First-principles data

Q: What does r²SCAN+rVV10 give for a free-standing (100) film of 5 cation layers cut from non-polar orthorhombic (Pbcn) HfO2 (indexed on a 4.9 × 5.7 × 5.2 Å cell, bare) (remark: not checked against measurements; the k-mesh can miss a band edge)?
A: The ionisation energy (mean of both faces) is 7.70 eV, the electron affinity (mean of both faces) is 3.20 eV and the theoretical band gap (counting any surface states) is 4.50 eV.

Q: What does rev-vdW-DF2 give for vanadium boride (V3B2) [P4/mbm] (remark: not checked against measurements)?
A: The harmonic enthalpy of formation at 298 K is -0.739 eV/atom.

Task: estimate the HSE06 on r²SCAN geometries result for an In atom (bonded to 4 O; to 5 O without the defect; 2.21 Å from the defect) at an O vacancy (charge +2; the missing O was bonded to 1 In, 1 Ga and 2 Zn; nearest metals Zn at 2.1 Å, In at 2.2 Å, Zn at 2.3 Å, Ga at 2.6 Å and Ga at 3.6 Å) in amorphous InGaZnO4 (cooled at 3 K/ps) (remark: such values missed their lab check, which had only other elements; a learned potential made the glass; includes a lasting rearrangement of the glass; the sign means little, as η is near 1).
Answer: quadrupole coupling C_Q of ¹¹⁵In 218 MHz

Task: estimate the harmonic transition-state theory on r²SCAN+rVV10//rev-vdW-DF2 result for the reaction AlHBr2* → AlBr2* + H* on W(110) (remark: the same calculation in rev-vdW-DF2 missed its lab check on barriers).
Answer: log10 of the forward rate constant in s⁻¹ (200 °C) 11.8, log10 of the forward rate constant in s⁻¹ (300 °C) 12.1, log10 of the forward rate constant in s⁻¹ (400 °C) 12.3 and log10 of the reaction probability per collision from the gas (300 °C) 0.0

Q: What does transition-state theory on PBE0-D3(BJ) give for the gas-phase reaction AlH2(NEt2) → AlH + HNEt2 (remark: not checked against measurements)?
A: The log10 of the high-pressure rate constant in s⁻¹ (200 °C) is -16.0, the log10 of the high-pressure rate constant in s⁻¹ (300 °C) is -10.8 and the log10 of the high-pressure rate constant in s⁻¹ (400 °C) is -7.2.

Q: What does HSE06 + Boltzmann transport with a constant mean free path give for CaAgBi [P63/mmc] (r2SCAN structure) (remark: the same calculation in r2SCAN missed its lab check; without dispersion, so weakly bound layers or chains may lie too far apart; its Fermi surface is small, so slight doping could change this greatly; the mean Hall coefficient's sign depends on the scattering that is assumed; so anisotropic that a polycrystal's value can lie far from the mean)?
A: The apparent carrier density from the size of the mean Hall coefficient at 295 K is 0.00655 ×10²² cm⁻³ and the Hall mobility at 295 K per nm of mean free path is 5.38 cm²/(V s).

Q: What does rev-vdW-DF2//r²SCAN+rVV10 give for the reaction Si2H6(g) → SiH3* + SiH3* (dissociative adsorption; SiH3 goes to the P atom and SiH3 to the In atom) at the two atoms of one dimer (bare In and bare P) on clean (2×4)-reconstructed (001) surface of InP with mixed dimers (surface supercell of 2.77 nm²) (remark: not checked against measurements)?
A: The adsorption energy before reaction (negative if bound) is -0.27 eV and the reaction energy (from the separated reactants to the product) is 0.02 eV.

Task: estimate the CCSD(T)//ωB97X-D3(BJ) result for the gas-phase dissociative ionization e⁻ + SiH2(NCMe) → SiH(NCMe)⁺ + H + 2 e⁻ (NCMe: acetonitrile) (remark: not checked against measurements).
Answer: thermochemical threshold energy at 0 K 9.33 eV

Q: What does ωB97M-V/SMD//B3LYP-D4 with 12 explicit outer waters give for the dissociation of [Ti(H2O)6]³⁺ into [Ti(OH)(H2O)5]²⁺ and H⁺ in water (remark: this method missed its lab check; the method's mean absolute error on like measurements is 1.6 log units)?
A: The pKa at 25 °C is 0.8 and the standard Gibbs energy of reaction at 25 °C is 4.5 kJ/mol.

Q: What does LAK on r²SCAN geometries give for an H atom (neighbours In at 1.75 Å (which has 5 O); nearest O at 2.58 and 2.66 Å) at interstitial H (charge -1; as H on metal; nearest metals In at 1.8 Å, Ga at 2.6 Å, Zn at 2.7 Å, Zn at 2.7 Å and In at 2.7 Å) in amorphous In-Ga-Zn-O (In:Ga:Zn = 2:1:1) (remark: such values missed their lab check, which had only other elements; a learned potential made the glass; usually not the lowest form at this charge; includes a lasting rearrangement of the glass)?
A: The quadrupole coupling C_Q of ²H is 0.057 MHz and the field-gradient asymmetry η is 0.09.

Q: What does r²SCAN+rVV10 give for bis(ethylbenzene)molybdenum adsorbed on a full inhibitor layer of pyridine (bound by pyridine → C5H4N* + ½ H2; 4.6 per nm²), less one molecule per cell, on clean Mo(110) (supercell area of 1.54 nm²)?
A: The shortest distance from the molecule's H to an inhibitor's H is 2.21 Å, the height of the precursor's Mo above the undisturbed layer's top heavy atom is 3.9 Å and the net Bader charge of the adsorbed molecule is 0.00 e.

Task: estimate the r²SCAN+rVV10//rev-vdW-DF2 result for dissociation of adsorbed BHOC(CH3)(CHC(CH3)(O)) into acac* and BH* on Ru(10-11) (acac: acetylacetonate) (remark: not checked against measurements).
Answer: reaction energy (each species adsorbed separately) -0.49 eV